Computed values

Within HSE06 on r2SCAN geometries, an O atom (bonded to 2 In and 3 Zn at 1.99 to 2.34 Å) in amorphous In-Zn oxide (In:Zn = 1:5) (defect-free, quenched sample 5) (remark: such values missed their lab check; a learned potential made the glass; the sign means little, as η is near 1) is found to have an electric quadrupole coupling constant C_Q of the O-17 nucleus of 1.19 MHz. Within r2SCAN, an O atom (bonded to 1 In, 1 Ga and 1 Zn; to 1 In, 1 Ga and 2 Zn without the defect; 3.11 Å from the defect) at an O vacancy with one H 2.2 Å away (charge -1; as H on metal; the missing O was bonded to 2 In and 1 Ga; the metals nearest to the vacant site are In at 1.4 Å, In at 1.9 Å, Ga at 2.9 Å, Zn at 3.0 Å and Ga at 3.1 Å) in amorphous InGaZnO4 of low density (5.53 g/cm³) (remark: such values missed their lab check; a learned potential made the glass; it may ionize in a larger cell; metals trap two of the electrons, and in HSE06 such forms are almost never as stable as charge +1) is found to have an electric quadrupole coupling constant C_Q of the O-17 nucleus of 3.86 MHz and an electric-field-gradient (EFG) asymmetry η of 0.25.